Calculated properties

[r2SCAN meta-GGA] Fe7Ge in P4/mmm: theoretical band gap Eg = 0.00 eV
[HSEsol] RbNaPbO3 in Cmcm: theoretical band gap Eg = 2.57 eV